* BaAuSnGe2 in I4mm, tetragonal: HSE06 hybrid DFT volume 24.7 Å³ per atom
* TiSi4TaC6 in P3m1: r2SCAN meta-GGA (remark: doubtful) resistivity from phonons at 300 K (in the basal plane) 122.4 μΩ cm, resistivity from phonons at 300 K (along c) 5255 μΩ cm, electron-phonon coupling constant λ 0.724, electrons' mean free path at 300 K 2.993 nm
* beta-Si3N4 in P63/m, hexagonal, +1.5% biaxial strain in the (0001) plane: r2SCAN meta-GGA computed smallest direct gap 5.229 eV [expt.: unstrained Si3N4 (c (cubic), Fd-3m): band gap 4.8 eV]
* TaP in I41md, tetragonal, -1.6% uniaxial strain along [110]: revTPSS volume 15.4 Å³ per atom
* HgSnBiAs in I212121, orthorhombic: DFT-LDA energy of formation 0.09 eV per atom
* Y3ZnCu2 in P4/mmm, tetragonal: optB88-vdW energy of formation -0.34 eV per atom
* BaAuAl2Ge in I4mm, tetragonal: SevenNet-0 (machine-learned potential) shear modulus (Hill average) 16.39 GPa, Young's modulus (Hill average) 44.65 GPa, elastic constant C11 82.67 GPa, elastic constant C12 44.18 GPa, elastic constant C13 43.52 GPa, elastic constant C33 62.28 GPa
* NiCuTe in P4/nmm, tetragonal: HSE06 hybrid DFT energy of formation -0.18 eV per atom
* Au2Ni3AgIn2 in C222, orthorhombic: SevenNet-l3i5 (machine-learned potential) (remark: without LO-TO splitting) top optical phonon 194 cm⁻¹
* ordered Mg0.75Cd0.25Te in P-43m, cubic, -1% uniaxial strain along [111]: DFT (PBEsol) lowest optical phonon at the zone centre (negative if imaginary) 38.89 cm⁻¹, mean lattice thermal conductivity at 300 K 5.255 W/(m K), lattice thermal conductivity across the c axis at 300 K 5.299 W/(m K), lattice thermal conductivity along the c axis at 300 K 5.169 W/(m K), mean lattice thermal conductivity at 300 K with a single isotope of each element 5.354 W/(m K)
* Ca4N2ClI in R-3m, rhombohedral: r2SCAN meta-GGA mean electron mass 0.58 electron masses
* Ba2SrMoO6 in Fm-3m, cubic: TASK mean electron mass 0.99 electron masses
* Ga2Al5As2Sb5 in R3m, +2.4% uniaxial strain along [0001]: HSE06 hybrid DFT lowest optical phonon at the zone centre (negative if imaginary) 31.35 cm⁻¹
* Ti2TaMo3 in Cmmm, orthorhombic, -1% uniaxial strain along [100]: HSE06 hybrid DFT computed band gap 0.00 eV
* Li2YLuSeS3 in Pm, monoclinic: PET-OMat-S+D3(BJ) (machine-learned potential) energy of formation -1.95 eV per atom
* Zr4Cr in R-3m, rhombohedral: r2SCAN meta-GGA (remark: without LO-TO splitting) top optical phonon 204 cm⁻¹
* Pt5Se6Te4 in P3m1, +2.25% uniaxial strain along [11-20]: HSE06+D3(BJ) volume 20.6 Å³ per atom
* TiVWN3 in P-6: DFT (PBEsol) elastic constant C33 909.6 GPa, elastic constant C44 266.7 GPa, Poisson's ratio (Hill average) 0.196, longitudinal speed of sound in a polycrystal 8.537 km/s, transverse speed of sound in a polycrystal 5.248 km/s, elastic Debye temperature 821.6 K
* V2CSe2 in R-3m, rhombohedral: HSE06+D3(BJ) density of states within about 0.2 eV of the Fermi level 0.216 states/eV per atom
* Ag6AsPS8 in Pm, monoclinic, -1.6% uniaxial strain along [100]: CHGNet 0.3.0 (machine-learned potential) energy relative to the unstrained cell 0.152 meV/atom, uniaxial stress, positive in tension -0.179 GPa
* SrHgSi in P63/mmc, hexagonal: PET-OMat-S (machine-learned potential) (remark: without LO-TO splitting) top optical phonon 254 cm⁻¹
* Ru3Si in P4/mmm, tetragonal: r2SCAN meta-GGA energy of formation -0.26 eV per atom
* HgSbOSe in C2, monoclinic: DFT-LDA volume 20.0 Å³ per atom
* Mo2Ru3Ni in P3m1, trigonal, +1.5% shear strain between [11-20] and [1-100]: HSE06 hybrid DFT computed band gap 0.00 eV